crystal, space group, system, theory, vacuum work function [eV], measured
Rh2Pt5, C2/m, (111) surface, DFT-r2SCAN, 5.17, -
Sc₂Ti₂N₃, C2/m, (113̄) surface, DFT-r2SCAN, 2.91, -
IrGeAs, Pmn2₁, (100) surface, DFT-r2SCAN, 4.78, -
Ta₂CuGa₃, P6₃/mmc, (101̄0) surface, DFT-r2SCAN, 4.53, -
Rb₂PtSb, Cmcm, (100) surface, r2SCAN+rVV10, 1.22, -
Mn5Co, Cmmm, (100) surface, DFT-r2SCAN, 4.45, -
SrAuGa, Pnma, (210) surface, DFT-r2SCAN, 2.97, -
Ta3Nb3Sn2, R32, (10-11) surface, DFT-r2SCAN, 3.87, -
Zr₄C₂O, C2/m, (201) surface, DFT-r2SCAN, 3.42, -
zirconium disilicide (ZrSi₂), Cmcm, (151) surface, DFT-r2SCAN, 4.17, ZrSi2 (Cmcm): work function = 3.9 eV
LiTiGa₆, P4/mmm, (112) surface, DFT-r2SCAN, 4.15, -
Hf₆CN₂, P3̄1m, (21̄1̄1) surface, DFT-r2SCAN, 3.66, -